DFT results

[hybrid DFT (HSE06)] orthorhombic Br3 I1 Mg1 Rb2 (Immm, #71), at 3 GPa: a-axis lattice constant = 5.137 Å, b = 5.490 Å, c-axis length = 16.55 Å, theoretical density = 3.999 g cm⁻³, average nearest-neighbor distance = 2.798 Å, minimum first-shell distance around I = 2.745 Å
[DFT-PBEsol] cubic iron niobium fluoride (FeNbF6) (Fm-3m, #225), spins ferromagnetic: a-axis lattice constant = 7.990 Å, theoretical density = 3.421 g cm⁻³, average nearest-neighbor distance = 1.969 Å
[hybrid DFT (HSE06)] tetragonal Cl4 Cs1 H2 Rb1 (I422, #97), at 1 GPa: a-axis lattice constant = 7.164 Å, c-axis length = 8.523 Å, theoretical density = 2.750 g cm⁻³, average nearest-neighbor distance = 2.023 Å, minimum first-shell distance around Cl = 1.546 Å, longest Cl–neighbour distance in the first coordination sphere = 1.546 Å
[DFT-PBEsol] TaNbN2 (Imm2): a-axis lattice constant = 2.887 Å, b = 2.888 Å, c-axis length = 10.22 Å, theoretical density = 11.76 g cm⁻³, average nearest-neighbor distance = 2.207 Å, minimum first-shell distance around N = 2.201 Å